Computed values

Fe(C₂HO₄)(H₂O)₅²⁺ (aq) (octahedral, sextet, ligand bound by 1 carboxyl O, protonated at carboxyl O; ligand, in any protonation state: oxalate) was studied in ωB97M-V/SMD//B3LYP-D4 with no outer waters, where its Wiberg bond index between Fe and the carboxyl O of the ligand equals 0.45, its min. Fe–O(aqua) Wiberg bond order (WBO) equals 0.22 and its maximum Fe–OH₂ Wiberg bond index equals 0.27.